Computed values

Task: estimate the optB86b-vdW on r2SCAN geometries result for cobalt diffusion via vacancies in nickel disilicide (NiSi2) (Fm-3m) (replacing nickel, with a nickel-site vacancy as its partner) (remark: the same calculation in r2SCAN missed its lab check; an upper bound).
Answer: activation energy of diffusion at a fixed vacancy concentration 3.62 eV

Q: What does r2SCAN give for germanium diffusion via vacancies in niobium disilicide (NbSi2) (P6_222) (replacing silicon, with a silicon-site vacancy as its partner) (remark: this method missed its lab check)?
A: The activation energy of diffusion at a fixed vacancy concentration is 0.65 eV.

Task: estimate the r2SCAN result for Ca migration by the vacancy mechanism in Ta2C (P-3m1) (on Ta's site, paired with a vacancy of Ta) (remark: this method missed its lab check).
Answer: activation energy of diffusion at a fixed vacancy concentration 2.94 eV

Q: What does PBEsol on r2SCAN geometries give for lithium diffusion via vacancies in rhodium aluminide (RhAl) (Pm-3m) (replacing rhodium, with a rhodium-site vacancy as its partner) (remark: the same calculation in r2SCAN missed its lab check; an upper bound)?
A: The activation energy of diffusion at a fixed vacancy concentration is 3.45 eV.

Task: estimate the PBEsol on r2SCAN geometries result for yttrium diffusion via vacancies in tungsten monocarbide (WC) (P-6m2) (replacing tungsten, with a tungsten-site vacancy as its partner) (remark: the same calculation in r2SCAN missed its lab check; may not be converged with the cell's size).
Answer: activation energy of diffusion at a fixed vacancy concentration 3.00 eV

Task: estimate the PBEsol on r2SCAN geometries result for zinc diffusion via vacancies in TiTaN2 (I4_1/amd) (ordered alloy, substitutional on the N site, paired with a N vacancy) (remark: the same calculation in r2SCAN missed its lab check).
Answer: activation energy of diffusion at a fixed vacancy concentration 1.96 eV

Q: What does RPBE on r2SCAN geometries give for beryllium diffusion via vacancies in RuTi (Pm-3m) (replacing ruthenium, with a ruthenium-site vacancy as its partner) (remark: the same calculation in r2SCAN missed its lab check; a structure wasn't relaxed in its final electronic state; an upper bound)?
A: The activation energy of diffusion at a fixed vacancy concentration is 3.72 eV.

Task: estimate the optB86b-vdW on r2SCAN geometries result for Mn migration by the vacancy mechanism in OsAl (Pm-3m) (on Al's site, paired with a vacancy of Al) (remark: the same calculation in r2SCAN missed its lab check).
Answer: activation energy of diffusion at a fixed vacancy concentration 4.61 eV